Simulation summary

- amorphous HfO2 with 6.7 OH/nm², inhibitor layer of ethanol (bound by EtOH + OH* → C2H5O* + H2O), 1.19 nm² cell, 0.8 molecules per nm²: r²SCAN+rVV10 (remark: one patch of a glass that a learned potential made) average O-Hf bond length to the surface 2.02 Å, mean Bader charge of the largest adsorbed fragment of a molecule -0.69 e, shift in the slab cell's dipole moment on inhibitor coverage, relative to the uninhibited surface (positive end towards vacuum counted as positive) -0.01 e Å